alpha-quartz SiO<sub>2</sub> (P3<sub>2</sub>21, no. 154), C–K complex (C<sub>O</sub>–K<sub>i</sub>), M<sub>tot</sub> = 0 μ_B at q = +3, M<sub>tot</sub> = 1 μ_B at q = +2
functional: HISS
remark: it has rearranged away from the named sites; the same atoms are lower as another defect; the pair isn't bound at some charges; an unsure charge correction; such values missed their lab check
classical (Franck-Condon) emission energy for radiative electron capture at charge +3: 5.24 eV
vertical absorption energy for exciting a valence band electron to the defect at charge +3: 3.74 eV

GaN, Cd–vacancy complex (Cd<sub>Ga</sub>–V<sub>Ga</sub>), M<sub>tot</sub> = 1 μ_B at q = +1, M<sub>tot</sub> = 0 μ_B at q = 0
functional: DD-r2SCAN
remark: the same atoms are lower as another defect; such values missed their lab check
classical (Franck-Condon) emission energy for radiative electron capture at charge +1: 1.64 eV
optical ionization energy (vertical) for electron detrapping from charge 0: 2.95 eV
E<sub>em</sub> for hole capture at q = 0 (vertical, if radiative): 0.74 eV
vertical absorption energy for exciting a valence band electron to the defect at charge +1: 2.05 eV

rutile TiO2 (P42/mnm), Os on Ti's site, net spin 3 μB at charge +1 and 2 μB at charge 0
functional: HSE06
remark: depends on the cell's size; the host also self-traps holes; such energies were too low in their lab check
E<sub>em</sub> for hole capture at q = 0 (vertical, if radiative): 1.39 eV
vertical absorption energy for exciting a valence band electron to the defect at charge +1: 3.18 eV

monoclinic ZrO2 (P21/c), Ir on Zr's site, net spin 1 μB at charge -4 and 0 μB at charge -5
functional: r²SCAN
remark: it has rearranged away from the named sites; one charge is never the lowest (negative U); the host also self-traps holes; such energies were too low in their lab check
E<sub>em</sub> for hole capture at q = -5 (vertical, if radiative): 2.58 eV

Ge, B–vacancy complex (B<sub>Ge</sub>–V<sub>Ge</sub>), M<sub>tot</sub> = 1 μ_B at q = 0, M<sub>tot</sub> = 0 μ_B at q = -1
functional: HISS
remark: the spin is unsure; a lower electronic state was found; the pair isn't bound at some charges; such values missed their lab check
classical (Franck-Condon) emission energy for radiative electron capture at charge 0: 0.46 eV
optical ionization energy (vertical) for electron detrapping from charge -1: 0.88 eV
E<sub>em</sub> for hole capture at q = -1 (vertical, if radiative): 0.18 eV
vertical absorption energy for exciting a valence band electron to the defect at charge 0: 0.60 eV

4H-SiC, substitutional Ga impurity at the Si site adjacent to a substitutional vanadium impurity at the Si site, hk configuration on Si sites, total magnetic moment 0 μ_B for q = 0 and 1 μ_B for q = -1
functional: HISS
remark: such values missed their lab check
classical (Franck-Condon) emission energy for radiative electron capture at charge 0: 1.77 eV
optical ionization energy (vertical) for electron detrapping from charge -1: 2.57 eV
E<sub>em</sub> for hole capture at q = -1 (vertical, if radiative): 1.11 eV
vertical absorption energy for exciting a valence band electron to the defect at charge 0: 1.91 eV

β-Si3N4 (P63/m), Mg on Si's site next to interstitial H, net spin 1 μB at charge 0 and 0 μB at charge -1, in a metastable form at charge -1
functional: DD-r2SCAN
remark: such values missed their lab check
classical (Franck-Condon) emission energy for radiative electron capture at charge 0: 4.51 eV
optical ionization energy (vertical) for electron detrapping from charge -1: 6.36 eV
E<sub>em</sub> for hole capture at q = -1 (vertical, if radiative): 0.59 eV
vertical absorption energy for exciting a valence band electron to the defect at charge 0: 2.44 eV

HfZrO<sub>4</sub> (Pc, no. 7), Ta–H complex (Ta<sub>Hf</sub>–H<sub>i</sub>), M<sub>tot</sub> = 0 μ_B at q = -2, M<sub>tot</sub> = 1 μ_B at q = -3
functional: HISS
remark: the host also self-traps holes; such values missed their lab check
E<sub>em</sub> for hole capture at q = -3 (vertical, if radiative): 4.96 eV

diamond (C), substitutional Na, M<sub>tot</sub> = 1 μ_B at q = -2, M<sub>tot</sub> = 0 μ_B at q = -3
functional: DD-r2SCAN
remark: an unsure charge correction; such values missed their lab check
classical (Franck-Condon) emission energy for radiative electron capture at charge -2: 0.45 eV
optical ionization energy (vertical) for electron detrapping from charge -3: 0.73 eV
E<sub>em</sub> for hole capture at q = -3 (vertical, if radiative): 4.85 eV
vertical absorption energy for exciting a valence band electron to the defect at charge -2: 5.13 eV

β-Ga2O3 (C2/m), F on O's site next to a vacancy of Ga, on the Ga site with 4 O neighbours at a mean 1.84 Å and the O site with 3 Ga neighbours at a mean 1.91 Å, net spin 2 μB at charge 0 and 1 μB at charge -1
functional: DD-r2SCAN
remark: the host also self-traps holes; such values missed their lab check
E<sub>em</sub> for hole capture at q = -1 (vertical, if radiative): 0.67 eV
vertical absorption energy for exciting a valence band electron to the defect at charge 0: 3.55 eV

GaAs, Be–vacancy complex (Be<sub>Ga</sub>–V<sub>As</sub>), M<sub>tot</sub> = 0 μ_B at q = +2, M<sub>tot</sub> = 1 μ_B at q = +1
functional: HSE06
remark: one charge is never the lowest (negative U); such energies were too low in their lab check
classical (Franck-Condon) emission energy for radiative electron capture at charge +2: 0.46 eV
optical ionization energy (vertical) for electron detrapping from charge +1: 1.32 eV
vertical absorption energy for exciting a valence band electron to the defect at charge +2: 0.89 eV

alpha-Al<sub>2</sub>O<sub>3</sub>, substitutional Zr impurity at the Al site, M<sub>tot</sub> = 1 μ_B at q = 0, M<sub>tot</sub> = 2 μ_B at q = -1
functional: DD-r2SCAN
remark: such values missed their lab check
classical (Franck-Condon) emission energy for radiative electron capture at charge 0: 0.52 eV
optical ionization energy (vertical) for electron detrapping from charge -1: 2.91 eV
E<sub>em</sub> for hole capture at q = -1 (vertical, if radiative): 7.24 eV
vertical absorption energy for exciting a valence band electron to the defect at charge 0: 9.63 eV

baddeleyite-type HfO<sub>2</sub>, Sn–Li complex (Sn<sub>Hf</sub>–Li<sub>i</sub>), M<sub>tot</sub> = 0 μ_B at q = +1, M<sub>tot</sub> = 1 μ_B at q = 0
functional: DD-r2SCAN
remark: one charge is never the lowest (negative U); the host also self-traps holes; such values missed their lab check
E<sub>em</sub> for hole capture at q = 0 (vertical, if radiative): 3.62 eV

ZnO, substitutional P impurity at the O site, M<sub>tot</sub> = 1 μ_B at q = 0, M<sub>tot</sub> = 0 μ_B at q = -1
functional: DD-r2SCAN
remark: such values missed their lab check
classical (Franck-Condon) emission energy for radiative electron capture at charge 0: 0.43 eV
optical ionization energy (vertical) for electron detrapping from charge -1: 1.75 eV
E<sub>em</sub> for hole capture at q = -1 (vertical, if radiative): 1.60 eV
vertical absorption energy for exciting a valence band electron to the defect at charge 0: 2.92 eV

AlN, vacancy–vacancy complex (V<sub>Al</sub>–V<sub>N</sub>), M<sub>tot</sub> = 0 μ_B at q = +2, M<sub>tot</sub> = 1 μ_B at q = +1
functional: DD-r2SCAN
remark: the spin is unsure; may be a broken-symmetry spin state; such values missed their lab check
classical (Franck-Condon) emission energy for radiative electron capture at charge +2: 4.06 eV
optical ionization energy (vertical) for electron detrapping from charge +1: 5.67 eV
E<sub>em</sub> for hole capture at q = +1 (vertical, if radiative): 0.98 eV
vertical absorption energy for exciting a valence band electron to the defect at charge +2: 2.59 eV

Si, B–Pt complex (B<sub>Si</sub>–Pt<sub>Si</sub>), M<sub>tot</sub> = 1 μ_B at q = 0, M<sub>tot</sub> = 0 μ_B at q = -1
functional: DD-r2SCAN
remark: such values missed their lab check
classical (Franck-Condon) emission energy for radiative electron capture at charge 0: 0.33 eV
optical ionization energy (vertical) for electron detrapping from charge -1: 0.51 eV
E<sub>em</sub> for hole capture at q = -1 (vertical, if radiative): 0.64 eV
vertical absorption energy for exciting a valence band electron to the defect at charge 0: 0.82 eV

zinc-blende ZnS, substitutional vanadium impurity at the Zn site, M<sub>tot</sub> = 2 μ_B at q = +1, M<sub>tot</sub> = 3 μ_B at q = 0
functional: HSE06
remark: such energies were too low in their lab check
classical (Franck-Condon) emission energy for radiative electron capture at charge +1: 1.11 eV
optical ionization energy (vertical) for electron detrapping from charge 0: 2.08 eV
E<sub>em</sub> for hole capture at q = 0 (vertical, if radiative): 1.30 eV
vertical absorption energy for exciting a valence band electron to the defect at charge +1: 2.27 eV

bixbyite In<sub>2</sub>O<sub>3</sub> (Ia-3, no. 206), Ga–vacancy complex (Ga<sub>In</sub>–V<sub>In</sub>), first In site 6-coordinate by O, mean 2.18 Å, second In site 6-coordinate by O, mean 2.19 Å, spin-only moments 1 μB (charge -2) and 0 μB (charge -3), charge -2 in a higher-lying local minimum
functional: HSE06
remark: one charge is never the lowest (negative U); the host also self-traps holes; such energies were too low in their lab check
E<sub>em</sub> for hole capture at q = -3 (vertical, if radiative): 0.84 eV

MgO, substitutional Pb impurity at the Mg site, M<sub>tot</sub> = 0 μ_B at q = +2, M<sub>tot</sub> = 1 μ_B at q = +1
functional: HSE06
remark: such energies were too low in their lab check
classical (Franck-Condon) emission energy for radiative electron capture at charge +2: 2.09 eV
optical ionization energy (vertical) for electron detrapping from charge +1: 4.99 eV
E<sub>em</sub> for hole capture at q = +1 (vertical, if radiative): 1.55 eV
vertical absorption energy for exciting a valence band electron to the defect at charge +2: 4.45 eV

cubic Y<sub>2</sub>O<sub>3</sub> (Ia-3, no. 206), vacancy on the Y sublattice, Y site surrounded by 6 O atoms averaging 2.28 Å away, m<sub>tot</sub>(q = -1) = 0 μB, m<sub>tot</sub>(q = -2) = 1 μB, q = -1 not in its ground-state configuration
functional: HISS
remark: one charge is never the lowest (negative U); a lower electronic state was found; one charge would lose its carrier to a band; such values missed their lab check
classical (Franck-Condon) emission energy for radiative electron capture at charge -1: 5.75 eV

cubic CaF<sub>2</sub>, substitutional O impurity at the F site, M<sub>tot</sub> = 1 μ_B at q = +2, M<sub>tot</sub> = 0 μ_B at q = +1
functional: HISS
remark: such values missed their lab check
classical (Franck-Condon) emission energy for radiative electron capture at charge +2: 6.73 eV
vertical absorption energy for exciting a valence band electron to the defect at charge +2: 3.87 eV

wurtzite BeO (P6<sub>3</sub>mc, no. 186), substitutional B impurity at the Be site, M<sub>tot</sub> = 1 μ_B at q = 0, M<sub>tot</sub> = 0 μ_B at q = -1
functional: HSE06
remark: one charge is never the lowest (negative U); such energies were too low in their lab check
classical (Franck-Condon) emission energy for radiative electron capture at charge 0: 0.37 eV
optical ionization energy (vertical) for electron detrapping from charge -1: 5.37 eV
E<sub>em</sub> for hole capture at q = -1 (vertical, if radiative): 4.20 eV
vertical absorption energy for exciting a valence band electron to the defect at charge 0: 9.20 eV

hexagonal BN, vacancy on the N sublattice, M<sub>tot</sub> = 0 μ_B at q = +1, M<sub>tot</sub> = 1 μ_B at q = 0
functional: DD-r2SCAN
remark: such values missed their lab check
classical (Franck-Condon) emission energy for radiative electron capture at charge +1: 2.09 eV
optical ionization energy (vertical) for electron detrapping from charge 0: 3.86 eV
E<sub>em</sub> for hole capture at q = 0 (vertical, if radiative): 2.88 eV
vertical absorption energy for exciting a valence band electron to the defect at charge +1: 4.64 eV